DFT results

crystal	space group	system	theory	remark	result
amorphous InGaZnO4 (cooled at 270 K/ps)	-	O atom (bonded to 2 In and 1 Zn; to 2 In and 2 Zn without the defect; 2.93 Å from the defect) at an O vacancy holding one H (charge -1; as H on metal; the missing O was bonded to 2 In and 1 Zn; nearest metals In at 1.9 Å, In at 2.0 Å, In at 2.6 Å, Ga at 3.2 Å and Ga at 3.3 Å)	HSE06 on r2SCAN geometries	such values missed their lab check; a learned potential made the glass; metals trap two of the electrons, and in HSE06 such forms are almost never as stable as charge +1; includes a lasting rearrangement of the glass	¹⁷O quadrupolar coupling constant C_Q 4.82 MHz
hydrolytic cleavage of the germanium–tin bond of the GeSn model compound GeH₃-SnH₃ by H2O in an aqueous medium	-	model with 3 extra explicit waters, reacting directly in pure water without forming an adduct	r2SCAN-D4/SMD//B3LYP-D4	this method missed its lab check	ΔG(separated reactants → reactant complex) at 25 °C 20.6 kJ mol⁻¹; Gibbs free energy change from the separated reactants to the bond-cleaved intermediate bearing a new group on the central atom at 25 °C 116.7 kJ mol⁻¹; relative free energy of the second transition structure (H transfer) at 25 °C, with the sum of the isolated reactants set to zero 124.4 kJ mol⁻¹; Gibbs free energy change from the separated reactants to the product complex at 25 °C 50.6 kJ mol⁻¹
AlNi	Pm3̄m	under equibiaxial tensile strain in the (110) plane, relaxed along the normal	r²SCAN	-	εzz at εxx = εyy = 0.8% -0.5 %; εzz at εxx = εyy = 2% -1.3 %; εzz at εxx = εyy = 4% -2.6 %; εzz at εxx = εyy = 6% -3.9 %; εzz at εxx = εyy = 8% -5.4 %; εzz at εxx = εyy = 10% -7.0 %
gas-phase dissociation Ir(C4H6) → Ir + 1,3-C4H6	-	ligand: butadiene	PBE0-D3(BJ)//ωB97X-D3(BJ)	not checked against measurements; includes a large, rough spin-orbit shift	BDE at 0 K 2.26 eV
α-Pt₂Si	-	-	r2SCAN + Boltzmann transport	this method missed its lab check	phonon-limited electrical resistivity along a at 373 K 5.97 uOhm cm; phonon-limited electrical resistivity along c at 373 K 4.37 uOhm cm; phonon-limited electrical resistivity at 373 K, averaged over directions 5.32 uOhm cm
wurtzite GaN co-doped with Zn (33.3% of cation sites) and Nb (16.7% of cation sites)	-	zero external stress, random alloy modelled by one Ga₂₄Zn₁₆Nb₈N₄₈ SQS	LDA	the same calculation in HSE06 missed its lab check	theoretical energy gap (counting any defect levels) 0.73 eV
amorphous Al2O3 with 7.2 OH per nm²	-	reaction O-H* + Mo(NMe2)4 → O-Mo(NMe2)3* + HNMe2 (Mo(NMe2)4 = tetrakis(dimethylamido)molybdenum), 1.11 nm² cell, gas at 10 Pa	transition-state theory on optB88-vdW//r2SCAN+rVV10	r2SCAN+rVV10 missed its lab check on sticking probabilities; a lower path may exist; a lower, reacted state exists; a structure isn't fully relaxed; one patch of a glass that a learned potential made; the slab has a lower form	Arrhenius activation energy for reaction from the adsorbed state (250 °C) 0.13 eV; log10 of the forward rate constant from the adsorbed state (s⁻¹) at 250 °C 11.4; log kb (base 10, backward reaction, s⁻¹) at 250 °C 12.1; log10 of the reactive sticking coefficient at 250 °C 0.0
defect of charge +2 consisting of holes self-trapped as a peroxide in an amorphous oxide of indium, gallium and zinc in the atomic ratio 5:1:3	-	on atoms at most a few Å from an O site at the VB maximum, starting bond distances to Zn/In/In = 2.00/2.09/2.14 Å	r²SCAN	a learned potential made the glass; not checked against measurements, and a related check on crystals missed; one site in one model	(+2/0) defect level below the bottom of the conduction band 1.09 eV; (+2/0) defect level above the top of the valence band 0.07 eV
the reaction SiH2F2* → SiH2F* + F* on Si-terminated C49-TiSi2(021) (axes a < c < b)	-	-	harmonic transition-state theory on RPBE//rev-vdW-DF2	-	log₁₀(k_−1/s⁻¹), reverse step, per site with θ = 1 for each reacting adsorbate, T = 300 °C 1.4; common logarithm of the reaction probability per molecule striking the surface from the gas at 300 °C -14.1
wurtzite ZnO	P63mc	S on O's site next to a vacancy of O, charge +2	r²SCAN	such values missed their lab check, which had only other elements	Zn 2p binding energy shift relative to defect-free bulk in the initial-state approximation (single atom 1.7 Å from the defect centre) 2.35 eV; Zn 2p binding energy shift relative to defect-free bulk in the initial-state approximation (single atom 2.4 Å from the defect centre) 1.30 eV; Zn 2p binding energy shift relative to defect-free bulk in the initial-state approximation (single atom 2.8 Å from the defect centre) 1.89 eV; Zn 2p binding energy shift relative to defect-free bulk in the initial-state approximation (single atom 2.9 Å from the defect centre) 1.87 eV; initial-state Zn 2p core-level binding-energy shift relative to the perfect crystal, averaged over 2 atoms 3.4 Å from the defect center 1.10 eV; Zn 2p binding energy shift relative to defect-free bulk in the initial-state approximation (single atom 3.8 Å from the defect centre) 1.71 eV
atomic O adsorbed on a free monolayer of MoSe2	-	coverage 0.66 per nm²	ωB97M-V//r2SCAN+rVV10	not checked against measurements	Ead (negative values indicate attraction to the surface) -2.38 eV; ΔE_ads relative to ½ O₂(g) 0.30 eV
NiSi₂	Fm3̄m	Fe replacing Ni	r²SCAN	not checked against measurements	relaxation volume -5.2 Å³; slope of the defect formation energy versus biaxial strain in the (001) plane (tensile positive) 32 meV/%; formation energy change per unit tensile strain under [100] uniaxial stress 10 meV/%
gas-phase dissociation GeCl2(thf) → GeCl(thf) + Cl	-	thf: tetrahydrofuran	ωB97M-V//ωB97X-D3(BJ)	not checked against measurements	BDE at 0 K 4.17 eV
one Ir atom on free-standing pristine monolayer GaS	-	-	HSE06+rVV10 on r2SCAN+rVV10 geometries	the same calculation in r2SCAN+rVV10 missed its lab check	E_ads at the most favorable site, referenced to the isolated atom, positive for binding 5.52 eV; saddle-point energy for passing through, measured from the free-atom limit -2.76 eV
amorphous gallium zinc oxide with an atomic Ga:Zn ratio of 1:5	-	Zn atom (bonded to 3 O; to 4 O without the defect; 2.76 Å from the defect) at an O vacancy holding two H (charge +2; as one H on metal and a hydroxyl; the missing O was bonded to 4 Zn; nearest metals Zn at 2.1 Å, Zn at 2.2 Å, Zn at 2.3 Å, Zn at 2.8 Å and Zn at 3.7 Å)	HSE06 on r2SCAN geometries	such values missed their lab check; a learned potential made the glass	C_Q (e²qQ/h) of ⁶⁷Zn 57.7 MHz
polycrystalline θ-CuAl2 interconnect line with a 1 nm nonconducting liner	-	trench twice as deep as wide, 295 K, diffuse walls, grain length three times the conductor's width	PBEsol + a Boltzmann-Landauer line model	not checked against measurements; some of the line model's inputs missed their lab checks; the grain boundaries' resistance may not be converged	per-length wire resistance in a 12 nm wide trench 571 Ω/μm
the transition state of the gas-phase oxidative addition MoI4 + HCl → MoHClI4	-	singlet path	ωB97X-D3(BJ)	-	unsigned imaginary frequency νi 590 cm-1; Hirshfeld fragment charge (first reactant) 0.14 e
gas-phase dissociation Zr(NMe2)4 → Zr(NMe2)3 + NMe2	-	-	B2GP-PLYP-D3(BJ)//ωB97X-D3(BJ)	not checked against measurements	BDE at 0 K 3.88 eV
amorphous oxide with a metal composition of In:Ga:Zn = 2:1:2	-	In atom (bonded to 5 O; to 6 O without the defect; 2.50 Å from the defect) at an O vacancy holding one H (charge +1; as H on metal; the missing O was bonded to 3 In and 1 Ga; nearest metals Ga at 1.9 Å, In at 2.2 Å, In at 2.4 Å, In at 2.5 Å and Ga at 3.4 Å)	LAK on r2SCAN geometries	such values missed their lab check, which had only other elements; a learned potential made the glass	¹¹⁵In C_Q -188 MHz
decomposition of adsorbed SiH₃N(C(CH₃)(NCH₃))(CH₃) to adsorbed SiH₂N(C(CH₃)(NCH₃))(CH₃) and adsorbed H over Ru(101̄5)	-	-	optB88-vdW//rev-vdW-DF2	the same calculation in rev-vdW-DF2 missed its lab check; it probably has a faster way to split	activation energy from the adsorbed reactant 0.03 eV; apparent activation energy relative to the gas-phase reactant -4.33 eV
solid Fe(C8H14NO)2 (C8H14NO has SMILES CC([O-])=CC(C)=NC(C)C)	-	molecular crystal, space group Iba2, 4 formula units per primitive cell	rev-vdW-DF2	-	average Fe–O bond length 1.924 angstrom; average Fe–N bond length 2.003 angstrom; shortest intermolecular C···H distance 2.70 angstrom; min. intermol. H-H dist. 2.25 angstrom; min. intermol. C-C dist. 3.39 angstrom; shortest intermolecular Fe···C distance 4.34 angstrom
Ti in place of Hf in the TiN(111)/Hf₀.₅Zr₀.₅O₂ (orthorhombic)/TiN(111) heterostructure with a surplus of 5.6 O per nm²	-	in Hf₀.₅Zr₀.₅O₂ (orthorhombic), d = 3.0 Å from the electrode surface plane at interface 1, site coordinated to 7 O, 6.3×10¹³ defects per cm²	HSE06	one site in one model; includes a false magnetism of the electrode	number of electrons transferred from the defect to the electrode (Bader) -0.47; Bader effective charge of the Ti atom (negative = electrons gained) 1.86 e
ordered Hf₀.₅Zr₀.₅O₂	Pc	Al–Si defect pair (Al_{Zr}–Si_{Hf}), polar orthorhombic phase, Hf and Zr in alternate (001) planes, charge -1, atom: Si with 5 O at 1.72 to 1.87 Å, part of the defect	r2SCAN ΔSCF	such values missed their lab check; the frozen core may make Si's shifts 10 to 20% too large	Si 2p core-level shift with respect to Si_Hf in the 0 charge state -0.22 eV; Si 2p initial-state CLS vs. Si_Hf (q = 0) 0.05 eV; Si 2p XPS shift due to final-state effects (referenced to silicon substituting for hafnium in the 0 charge state) -0.27 eV
gas-phase dissociative electron attachment e⁻ + GaCl(NMe2) → GaCl + NMe2⁻	-	-	CCSD(T)//ωB97X-D3(BJ)	not checked against measurements	thermochemical threshold at 0 K 0.39 eV
gas-phase dissociative electron attachment e⁻ + Mo(MeCp)(CO)(NO) → Mo(CO)(NO) + MeCp⁻	-	-	r2SCAN-D4//ωB97X-D3(BJ)	not checked against measurements; the double hybrid and the other functionals disagree; a ground state's spin is unsure	thermochemical threshold at 0 K 2.78 eV
shorted PbTiO₃-based FeCAP (P4mm phase, (001) orientation) with Pd(001) electrodes	-	17 cation planes thick, ending in PbO, fcc Pd strained to fit the film, abrupt single-domain model, planes counted from the interface that the polarization points away from	r2SCAN+rVV10	not checked against measurements	out-of-plane polar cation–anion displacement in cation layer 13 0.40 angstrom; out-of-plane polar cation–anion displacement in cation layer 14 0.30 angstrom; out-of-plane polar cation–anion displacement in cation layer 15 0.40 angstrom; out-of-plane polar cation–anion displacement in cation layer 16 0.31 angstrom; out-of-plane polar cation–anion displacement in cation layer 17 0.40 angstrom
CHCHCHC(a) → CHCHC(a) + CH(a) at the Si-terminated Mo₃Si(110) surface	-	-	r2SCAN+rVV10//rev-vdW-DF2	not checked against measurements	ΔE_rxn (species adsorbed separately) 0.12 eV
1:1:1 amorphous In-Sn-Zn oxide (In:Sn:Zn atomic ratio)	-	-	r²SCAN	a learned potential made the glass; not checked against measurements	mean me* 0.209 m₀; electronic dielectric constant ε∞ 4.37; density 6.49 g/cm³
free pair of neutral silicon and zinc atoms	-	for the lowest state found, signed by the polarity of the zinc end	scalar-relativistic r2SCAN	-	electric dipole moment μ(r = 1.8 Å) 1.70 D; electric dipole moment μ(r = 2 Å) 1.91 D; electric dipole moment μ(r = 2.2 Å) 2.04 D
bare Ru(0001) versus amorphous Si3N4 with 4.3 NH2 and 4.3 NH per nm²	-	initial uptake of bis(ethylcyclopentadienyl)ruthenium after the inhibitor 3-hexyne (100 Pa; a full layer wherever it stays), precursor at 10 Pa	transition-state theory on rev-vdW-DF2//r2SCAN+rVV10 (no better than guessing on published processes)	this method missed its lab check on sticking probabilities; first steps on ideal surfaces, not a film's selectivity; one patch of a glass that a learned potential made; the slab has a lower form; this approach missed its lab check on selectivity; uptake on Ru(0001) is rough; uptake on Si3N4 is rough	log10 of the ratio of the uptake rate on Ru(0001) to that on Si₃N₄ at 150 °C 4.5; log10 of the ratio of the uptake rate on Ru(0001) to that on Si₃N₄ at 250 °C 3.6; log10 of the ratio of the uptake rate on Ru(0001) to that on Si₃N₄ at 350 °C 3.0
gas-phase dissociative ionization e⁻ + BCl3(NCMe) → BCl3 + MeCN⁺ + 2 e⁻	-	NCMe: acetonitrile	r2SCAN-D4//ωB97X-D3(BJ)	not checked against measurements	thermochemical threshold at 0 K 12.03 eV
amorphous In-Ga oxide (In:Ga = 3:1)	-	O atom (bonded to 4 In at 2.13 to 2.19 Å), defect-free, quenched sample 3	r2SCAN with semicore states	such values missed their lab check; a learned potential made the glass	¹⁷O quadrupolar coupling constant C_Q -1.43 MHz